Calculated properties

MgAlNS (P4/mmm)
functional: PET-OMat-S+D3(BJ) (machine-learned potential)
shear modulus (Hill average): 99.95 GPa
Young's modulus (Hill average): 237.6 GPa
elastic constant C11: 285.0 GPa
elastic constant C12: 45.96 GPa
elastic constant C13: 62.68 GPa
elastic constant C33: 234.1 GPa

ScAlN2 (R3m), at 6 GPa
functional: DFT-r2SCAN
lattice constant a: 3.220 Å
lattice constant c: 16.10 Å
density: 3.443 g/cm³
mean distance to the nearest neighbour: 1.927 Å
shortest distance from Sc to its first shell of neighbours: 2.023 Å
longest distance from Sc to its first shell of neighbours: 2.119 Å

tetragonal ordered PdIn0.5Al0.5 (#123)
functional: mBEEF
remark: doubtful
mean Fermi velocity: 9.130 10⁵ m/s

rhombohedral Hg7S4Te3 (#160)
functional: PET-OMat-S (machine-learned potential)
volume: 31.1 Å³ per atom